compound, system, theory, remark, result
gas-phase reaction Ta((CH3)3CN)(N(CH3)2)3 → Ta((CH3)3CN)(CH3NCH2)(N(CH3)2) + HN(CH3)2, -, transition-state theory on CCSD(T)//PBE0-D3(BJ) with Lindemann falloff, the same calculation in ωB97M-V missed its lab check on main-group rates; the saddle lies below the separated products, "log10 of an upper bound on the rate constant in s⁻¹ at 300 °C, in 100 Pa of N2 -4.4"
gadolinium- and silicon-doped Pca2_1 ZrO2 with the two dopants on 6.25% and 3.12% of the cation sites respectively and 1.56% of the O sites vacant for charge compensation, "0 GPa, Zr29Gd2SiO63 quasirandom supercell, single configuration", HSE, not checked against measurements, "arithmetic mean of the Voigt and Reuss bulk moduli 189 GPa; Hill shear modulus, GH 88 GPa"
sinoite (disilicon dinitride oxide), "N_O, charge -1, atom: N with 2 Si at 1.62 Å, part of the defect", r²SCAN ΔSCF, such values missed their lab check, N 1s core-level shift relative to the perfect crystal -3.37 eV; N 1s initial-state CLS vs. defect-free bulk -3.06 eV; screening contribution to the N 1s binding-energy shift with respect to the pristine crystal -0.31 eV
clean Cu(111), "surface Cu atom (bonded to 9 Cu, and to O of the adsorbate; 0.1 Å above the adsorbate-free surface's top heavy atom; one of 5 alike) beside reacted Ge(OMe)4 (split into C3H9GeO3 (on Cu) and CH3O (on Cu)), adsorption density 1.14 nm⁻²", PBEsol ΔSCF on r²SCAN+rVV10 geometries, "its lab check passed, but had no case like this; other products may be lower", "Cu 2p3/2 BE (vs. EF, one-point calibration to experiment) 932.46 eV; Cu 2p3/2 core-level shift with respect to the substrate line -0.35 eV"